Relaxed structures from a DFT study of these cases:
- an O vacancy with added N near the interface of Al2O3 on As-terminated In0.5Ga0.5As(001)
- an O vacancy near the interface of Al2O3 on As-terminated In0.5Ga0.5As(001)

They can include metastable forms and reference structures, such as a clean host or a free molecule. Learned potentials proposed many of the starting structures, and made any amorphous part.

A periodic cell (Al58As56Ga24H4In24NO80, net moment 1 μB), relaxed in HSE06:
247
Lattice="11.849 0 0 0 11.7451 0 -0.5169 -0.4714 31.2563" pbc="T T T"
As 0.934 0.723 0.232
As 7.968 2.095 0.231
As 4.16 4.709 0.195
As 8.12 7.732 0.274
As 10.643 4.801 0.387
H 5.257 5.739 0.41
As 0.648 6.471 0.479
As 3.472 9.331 0.646
As 9.6 9.678 0.653
In 11.806 2.739 1.565
In 5.797 8.711 1.559
Ga 2.66 11.454 1.607
Ga 8.53 -0.005 1.736
In 5.723 2.92 1.666
Ga 2.618 5.7 1.878
Ga 9.008 5.904 1.855
In 11.695 8.577 1.876
As 4.122 1.283 3.01
As 10.093 1.364 3.107
As 7.383 4.383 3.106
As 4.19 7.166 3.167
As 7.261 10.156 3.205
As 1.42 4.099 3.288
As 1.394 10.102 3.292
As 10.145 7.253 3.506
Ga 8.69 2.8 4.574
In 5.661 11.634 4.64
Ga 2.85 2.695 4.666
In 5.71 5.686 4.678
Ga 2.808 8.605 4.665
In 11.588 11.582 4.657
In 11.722 5.614 4.773
Ga 8.656 8.718 4.761
As 1.423 1.254 6.115
As 7.326 1.325 6.08
As 4.135 10.112 6.135
As 4.179 4.166 6.158
As 10.033 4.191 6.155
As 1.456 7.148 6.165
As 7.285 7.185 6.15
As 10.05 10.142 6.197
In 5.766 2.73 7.643
In 11.679 2.729 7.588
Ga 2.797 5.656 7.596
Ga 8.672 5.706 7.594
In 11.67 8.616 7.612
In 5.721 8.655 7.634
Ga 2.762 11.541 7.615
Ga 8.677 11.615 7.598
As 4.153 1.25 9.09
As 10.075 1.282 9.067
As 1.409 4.214 9.061
As 7.331 4.24 9.098
As 4.146 7.123 9.062
As 10.045 7.157 9.074
As 1.409 10.079 9.098
As 7.336 10.131 9.075
Ga 2.78 2.742 10.519
Ga 8.727 2.761 10.52
In 11.616 5.645 10.523
Ga 2.776 8.562 10.528
Ga 8.691 8.655 10.546
In 5.701 5.676 10.578
In 5.762 11.557 10.59
In 11.659 11.559 10.553
As 1.391 1.326 11.995
As 7.371 1.333 12.02
As 4.137 4.159 12.05
As 10.079 4.155 12.042
As 1.368 7.097 11.972
As 7.301 7.173 12.005
As 4.198 9.992 11.978
As 10.077 10.103 12.04
Ga 2.818 11.529 13.293
Ga 2.657 5.579 13.448
Ga 8.643 5.646 13.399
Ga 8.769 -0.088 13.494
In -0.17 8.588 13.467
In -0.176 2.729 13.597
In 5.807 2.764 13.561
In 5.739 8.57 13.592
As 4.161 1.169 14.812
As 10.017 7.054 14.84
As 1.435 10.185 14.775
As 3.99 7.021 14.889
As 7.392 10.196 14.93
As 10.117 1.292 15.148
As 1.384 4.18 15.131
As 7.328 4.336 15.057
Ga 2.781 8.723 16.219
Ga 8.969 8.791 16.23
Ga 2.782 2.461 16.41
In 5.648 -0.224 16.455
Ga 8.739 2.902 16.532
In 5.477 5.598 16.527
In 11.51 5.682 16.5
In -0.052 11.479 16.554
As 6.534 7.936 17.289
As 0.719 7.904 17.47
H 8.434 0.283 17.782
As 2.137 0.507 17.777
As 7.333 1.325 17.829
As 4.534 3.47 17.778
As 4.619 9.455 17.801
As 10.693 9.469 17.89
As 9.95 4.467 18.228
H 1.082 7.67 18.92
Al 2.988 3.997 19.46
O 9.62 -0.261 19.751
O 1.368 4.68 19.762
N 6.862 6.275 19.843
Al 6.373 8.028 19.8
Al -0.194 3.735 19.851
Al 8.645 5.931 19.946
O -0.003 1.946 19.956
Al 1.578 1.062 20.067
O 9.468 7.426 20.224
O 6.889 9.669 20.174
O 4.612 0.393 20.27
Al 7.476 1.739 20.274
Al 10.405 1.04 20.515
O 9.148 2.324 20.536
Al 8.371 10.625 20.536
O 2.747 2.499 20.591
O 3.774 5.211 20.564
Al 4.496 2 20.739
O 6.1 2.798 20.717
Al 5.686 10.919 20.78
Al 5.415 5.905 20.89
O 7.21 0.157 21.064
Al 2.074 5.857 21.056
O 5.115 7.683 21.071
O 1.224 -0.101 21.302
O 2.518 7.534 21.414
O 8.7 4.987 21.542
O 11.134 3.864 21.58
Al 9.997 8.207 21.635
O 0.33 6.399 21.681
O -0.221 8.957 21.901
O 9.185 9.825 21.873
Al 9.32 3.384 21.985
Al 3.894 8.491 22.096
O 4.708 10.15 22.086
O 10.541 0.722 22.284
Al 6.159 3.392 22.447
O 6.184 5.196 22.4
Al 1.061 7.848 22.44
Al 0.737 10.431 22.394
O 4.388 2.685 22.483
O 1.96 4.778 22.512
O 7.779 2.593 22.628
Al 0.157 4.97 22.649
Al 2.71 3.236 22.788
Al 7.898 5.936 22.844
O 9.241 7.199 22.956
O 2.078 9.404 22.995
Al 9.771 10.807 23.225
Al 11.405 1.863 23.334
O 1.236 2.445 23.323
Al 4.801 11.039 23.65
O 10.094 3.028 23.654
O 5.904 0.796 23.76
O 4.049 7.765 23.761
O -0.386 10.734 23.838
O 8.504 0.026 23.997
Al 7.508 1.489 23.979
O 3.552 0.562 24.165
O 7.061 7.066 24.241
O 1.187 7.404 24.161
O 6.089 3.223 24.294
O 8.307 4.897 24.339
O 11.441 5.191 24.34
Al 4.652 1.996 24.444
O 6.143 10.06 24.405
O 9.062 9.448 24.527
O 3.218 3.331 24.626
Al 8.792 7.721 24.597
Al 2.588 8.605 24.626
Al 5.368 7.226 24.786
Al 9.932 4.322 24.879
O 3.776 10.011 24.899
O -0.039 1.422 25.018
Al 7.739 10.473 24.971
Al 6.664 4.709 25.065
Al 1.521 2.405 25.226
O 5.081 5.526 25.277
Al 0.784 6.14 25.349
Al -0.115 -0.266 25.412
Al 3.037 -0.258 25.713
O 7.913 1.698 25.773
Al 3.579 4.653 25.816
O 9.579 7.013 25.946
O 2.443 5.929 25.952
Al 5.343 9.883 26.026
O 1.373 10.759 25.954
O 2.459 1.331 26.311
O 4.949 2.021 26.265
O 0.989 3.69 26.261
O 5.335 8.125 26.326
O 9.856 3.485 26.431
O 2.248 8.464 26.372
O 10.331 0.062 26.49
Al 9.539 1.695 26.58
O 7.139 10.279 26.611
Al 6.576 2.385 26.724
O 6.832 4.149 26.714
O 4.443 11.155 26.904
O 0.284 6.739 26.95
Al 10.562 7.591 27.255
O 11.152 9.28 27.289
Al 1.143 9.578 27.376
Al 3.516 2.069 27.546
O 3.508 3.886 27.457
Al 2.144 7 27.505
Al 1.122 3.675 27.991
Al 10.642 10.858 28.002
Al 5.211 7.642 28.053
Al 9.699 3.733 28.286
Al 6.767 4.878 28.318
O 3.842 6.549 28.258
Al 7.712 10.041 28.274
O 9.391 1.957 28.35
O 6.915 2.052 28.391
O 6.598 6.61 28.428
O 8.423 8.486 28.386
O 0.484 11.155 28.386
O 1.871 2.157 28.645
O 11.359 4.13 28.669
O 8.468 4.933 28.746
O 1.693 5.319 28.707
O 1.778 8.469 28.695
O 9.066 11.141 28.732
Al 4.77 11.252 28.663
O 10.329 6.78 28.84
O 4.719 9.179 28.794
O 4.471 1.368 28.908
Al 3.633 4.911 28.977
O 6.565 11.197 29.02
Al 8.439 6.877 29.104
Al 8.012 0.838 29.185
O 5.444 4.125 29.197
O 3 11.062 29.209
Al -0.082 5.765 29.31
Al 1.573 0.482 29.366
Al 3.079 9.296 29.599
Al 5.7 2.386 29.676
H 9.494 9.417 30.478

A periodic cell (Al58As56Ga24H4In24NO80, charge -1), relaxed in HSE06:
247
Lattice="11.849 0 0 0 11.7451 0 -0.5169 -0.4714 31.2563" pbc="T T T"
As 7.982 2.173 0.12
As 0.885 0.735 0.236
As 4.186 4.761 0.21
As 8.112 7.785 0.276
As 10.64 4.862 0.389
H 5.273 5.806 0.409
As 0.651 6.526 0.475
As 9.605 9.728 0.633
As 3.436 9.366 0.674
In 11.795 2.785 1.548
In 5.757 2.955 1.603
In 5.78 8.765 1.561
Ga 2.64 11.507 1.61
Ga 8.533 0.063 1.679
Ga 2.622 5.751 1.868
Ga 9.004 5.951 1.861
In 11.698 8.628 1.871
As 4.134 1.339 2.979
As 10.078 1.416 3.091
As 7.381 4.419 3.094
As 4.187 7.211 3.171
As 7.269 10.219 3.174
As 1.421 4.141 3.269
As 1.384 10.153 3.301
As 10.144 7.307 3.502
In 5.659 -0.065 4.615
Ga 2.855 2.74 4.646
Ga 8.684 2.845 4.569
In 5.712 5.723 4.669
Ga 2.805 8.653 4.666
Ga 8.649 8.77 4.749
In 11.571 11.634 4.652
In 11.723 5.656 4.758
As 1.424 1.3 6.099
As 7.321 1.365 6.07
As 4.178 4.206 6.149
As 10.037 4.233 6.144
As 7.285 7.229 6.141
As 4.141 10.161 6.124
As 1.455 7.188 6.158
As 10.043 10.186 6.193
Ga 8.67 -0.089 7.596
In 5.767 2.77 7.638
In 11.683 2.774 7.584
Ga 2.798 5.697 7.592
Ga 8.678 5.749 7.587
In 5.72 8.698 7.63
In 11.668 8.656 7.607
Ga 2.763 11.586 7.606
As 4.155 1.29 9.085
As 10.077 1.322 9.056
As 1.414 4.255 9.057
As 7.337 4.278 9.087
As 4.145 7.166 9.056
As 10.054 7.191 9.071
As 1.413 10.118 9.087
As 7.337 10.168 9.074
In 11.658 -0.151 10.545
Ga 2.787 2.785 10.52
Ga 8.732 2.798 10.518
In 11.629 5.686 10.535
Ga 2.773 8.601 10.534
Ga 8.694 8.685 10.548
In 5.764 -0.148 10.594
In 5.709 5.717 10.568
As 1.391 1.363 11.98
As 7.379 1.371 12.017
As 4.15 4.204 12.042
As 10.091 4.186 12.04
As 1.374 7.137 11.992
As 7.311 7.194 12
As 4.2 10.027 11.974
As 10.085 10.132 12.027
Ga 2.813 -0.176 13.287
Ga 8.658 5.67 13.411
Ga 8.77 -0.07 13.489
Ga 2.688 5.623 13.469
In -0.189 8.616 13.492
In -0.157 2.766 13.602
In 5.817 2.811 13.56
In 5.753 8.603 13.587
As 4.164 1.216 14.787
As 1.448 10.206 14.767
As 4.022 7.072 14.913
As 9.983 7.1 14.862
As 7.407 10.211 14.898
As 10.143 1.293 15.124
As 1.412 4.211 15.132
As 7.345 4.359 15.073
Ga 2.835 8.807 16.247
Ga 8.81 8.743 16.319
Ga 2.81 2.477 16.432
In 5.623 11.49 16.372
Ga 8.75 2.863 16.51
In 11.531 5.731 16.472
In 5.519 5.67 16.557
In -0.043 11.474 16.559
As 0.733 7.946 17.456
As 6.543 7.908 17.551
H 8.418 0.239 17.786
As 2.18 0.483 17.759
As 7.311 1.284 17.773
As 4.585 3.507 17.773
As 4.632 9.552 17.836
As 10.667 9.47 17.875
As 10.047 4.395 18.172
H 1.067 7.675 18.906
Al 3.078 3.994 19.499
O 0.03 1.958 19.793
O 1.467 4.709 19.778
Al -0.087 3.741 19.868
Al 8.891 5.728 19.95
O 9.712 11.386 19.875
Al 1.579 1.06 20.031
Al 6.579 7.892 19.97
O 9.755 7.213 20.134
Al 7.457 1.699 20.199
O 4.601 0.355 20.333
O 6.935 9.597 20.277
Al 10.443 1.076 20.424
O 9.107 2.284 20.37
N 7.207 6.261 20.541
O 2.789 2.479 20.574
Al 8.397 10.6 20.617
O 3.864 5.176 20.652
Al 4.504 1.954 20.82
O 6.121 2.738 20.796
Al 5.685 10.85 20.752
O 7.204 0.126 21.029
Al 5.484 5.83 21.097
Al 2.133 5.862 21.093
O 5.155 7.597 21.112
O 1.05 -0.068 21.262
O 2.538 7.561 21.429
O 8.973 4.672 21.472
O 11.366 3.755 21.622
Al 10.01 8.062 21.568
O 0.378 6.387 21.703
O -0.279 8.908 21.91
O 9.138 9.645 21.902
Al 9.466 3.04 22.02
Al 3.952 8.445 22.096
O 4.707 10.107 22.096
O 10.481 1.264 22.184
Al 0.613 10.433 22.342
Al 7.957 5.763 22.374
Al 1.064 7.868 22.441
O 4.413 2.638 22.558
Al 6.245 3.215 22.565
O 2.044 4.827 22.577
O 6.212 5.024 22.585
O 7.86 2.403 22.7
Al 0.216 4.965 22.685
O 9.107 7.114 22.85
Al 2.782 3.293 22.887
O 1.958 9.475 23.005
Al -0.377 2.069 23.335
O 1.329 2.473 23.374
Al 9.624 10.241 23.459
Al 4.77 11.014 23.661
O 5.923 0.742 23.79
O 10.155 3.176 23.754
O 3.965 7.793 23.784
O 11.286 10.76 23.757
Al 7.605 1.227 23.977
O 8.465 -0.316 24.057
O 3.561 0.567 24.19
O 8.349 5.079 24.206
O 1.143 7.469 24.177
O 6.133 3.211 24.406
O -0.347 5.256 24.357
O 6.035 9.953 24.447
Al 4.674 1.984 24.49
O 6.864 6.924 24.612
Al 8.644 7.256 24.592
Al 2.494 8.68 24.618
O 8.92 9.065 24.641
O 3.229 3.314 24.691
Al 9.915 4.507 24.91
Al 6.618 4.954 24.875
Al 5.161 7.207 24.926
O 3.699 10.03 24.909
O -0.029 1.453 24.985
Al 7.632 10.181 25.049
Al -0.172 -0.227 25.32
Al 1.538 2.402 25.256
O 4.906 5.492 25.261
Al 0.761 6.225 25.379
Al 2.981 -0.248 25.716
O 7.982 1.669 25.693
Al 3.486 4.64 25.87
O 9.645 6.731 25.928
O 1.292 10.764 25.883
O 2.393 5.958 26.009
Al 5.216 9.86 26.074
O 4.95 2.025 26.292
O 1.006 3.671 26.298
O 10.322 0.086 26.438
O 2.44 1.318 26.351
O 9.826 3.564 26.425
O 5.112 8.132 26.427
O 2.18 8.49 26.372
Al 9.578 1.759 26.515
Al 6.61 2.552 26.48
O 6.855 4.322 26.575
O 7.02 10.153 26.667
O 4.359 11.15 26.938
O 0.261 6.768 27.006
O 11.084 9.266 27.238
Al 10.494 7.556 27.254
Al 1.075 9.584 27.351
O 3.459 3.877 27.505
Al 2.113 7.034 27.54
Al 3.53 2.061 27.557
Al 10.607 10.867 27.935
Al 1.114 3.666 28.026
Al 5.149 7.67 28.145
O 6.933 2.124 28.194
Al 6.75 4.94 28.214
O 9.415 1.973 28.3
Al 9.675 3.769 28.253
O 3.789 6.573 28.334
O 8.467 8.472 28.345
Al 7.688 10.019 28.3
O 0.449 11.139 28.362
O 6.568 6.667 28.454
O 1.85 2.144 28.678
O 11.336 4.13 28.681
O 8.431 4.958 28.734
O 1.668 5.311 28.747
O 1.745 8.515 28.701
O 9.034 11.154 28.659
Al 4.749 11.275 28.689
O 4.491 1.385 28.92
O 10.303 6.772 28.86
O 4.691 9.221 28.877
Al 7.999 0.893 29.039
Al 3.616 4.917 29.004
O 6.556 11.23 29.001
O 5.452 4.165 29.131
Al 8.423 6.877 29.126
Al -0.099 5.767 29.306
O 2.972 11.105 29.251
Al 1.524 0.483 29.365
Al 5.773 2.43 29.528
Al 3.025 9.344 29.629
H 9.515 9.44 30.457
